Computed values

Within r²SCAN, BAs (space group F-43m, cubic) ((100) equi-biaxial tensile straining with free Poisson relaxation perpendicular to the plane) is found to have an E_strain at 24% biaxial strain of 913.1 meV per atom, an E_strain at 26% biaxial strain of 1018.2 meV per atom and an E_strain at 28% biaxial strain of 1119.6 meV per atom.